First-principles data

We ran r2SCAN ΔSCF on r2SCAN+rVV10 geometries on an N atom (in C7H11NZr; bonded to 2 C and Zr; accepting an H bond from O) of the adsorbed product of the step O-H* + O-Zr(C5H5)(NMe2)2* → (O)2Zr(C5H5)(NMe2)* + HNMe2 (earlier: ZrCp(NMe2)3 binds at O-H and loses NMe2 as HNMe2) on hydroxylated hexagonal La2O3(0001) (10.0 OH/nm²) (coverage 0.83 per nm²) (remark: not checked against measurements; one of several forms of this termination; the surface is metastable, as it has a lower form; the product may have lower forms) and found that its initial-state part of the N 1s shift (relative to N bonded to 2 C and Zr in gaseous ZrCp(NMe2)3, a mean over 3 such atoms) is -1.05 eV.
When an N atom (in CuH3N2; bonded to H, N and Cu) of the adsorbed product of the step O-Cu(hfac)* + N2H4 → O-Cu(NHNH2)* + Hhfac (earlier: Cu(hfac)2 binds at O-H and loses hfac as Hhfac) on SiO2(101) (α-cristobalite, single SiOH: 4.9 nm⁻²) (coverage 0.61 per nm²) is calculated with r2SCAN ΔSCF on r2SCAN+rVV10 geometries (remark: not checked against measurements; the product may have lower forms; about the mean of a spin-split line), the initial-state contribution to the N 1s core-level shift relative to N bonded to 2 H and N in gas-phase N2H4 is 2.10 eV.
We ran r2SCAN ΔSCF on r2SCAN+rVV10 geometries on an N atom (bonded to 2 C and Hf) of intact adsorbed HfCp(NMe2)3 on pristine Rh(111) (coverage 1.01 per nm²) (remark: not checked against measurements; partly dissociated, with a bond stretched by over 18%) and found that its initial-state part of the N 1s shift (relative to N bonded to 2 C and Hf in gaseous HfCp(NMe2)3, a mean over 3 such atoms, after adding the adsorbate-free surface's work function) is 1.93 eV.
When an N atom (in C6H18N3Zr; bonded to 2 C and Zr, and to Ti of the surface; one of 2 alike) of the adsorbed product of the step Zr(NMe2)4 → Zr(NMe2)3* + NMe2* on TiN(100) (clean surface) (coverage 0.86 per nm²) is calculated with r2SCAN ΔSCF on r2SCAN+rVV10 geometries (remark: not checked against measurements; the program warned about the relaxation's electronic state; the product may have lower forms), the initial-state part of the N 1s shift (relative to N bonded to 2 C and Zr in gaseous Zr(NMe2)4, after adding the adsorbate-free surface's work function) is 0.93 eV.
We ran r2SCAN ΔSCF on r2SCAN+rVV10 geometries on an N atom (bonded to N and O) of intact adsorbed N2O on fluorinated (001)-oriented m-HfO2 slab with 7.6 bridge-bonded F atoms per nm² (coverage 0.95 per nm²) (remark: not checked against measurements; one of several forms of this termination; the surface is metastable, as it has a lower form) and found that its initial-state part of the N 1s shift (relative to N bonded to N and O in gaseous N2O) is 1.09 eV.
When an N atom (bonded to 2 C and Si) of intact adsorbed SiH3(NiPr2) on bare cubic TaN(100), distorted (coverage 0.65 per nm²) is calculated with r2SCAN ΔSCF on r2SCAN+rVV10 geometries (remark: not checked against measurements; the thin slab distorts; the surface is metastable, as it has a lower form; the slab is probably too thin, so it may be 0.4 eV off; at best metastable, as a reacted form is lower), the initial-state part of the N 1s shift (relative to N bonded to 2 C and Si in gaseous SiH3(NiPr2), after adding the adsorbate-free surface's work function) is 0.98 eV.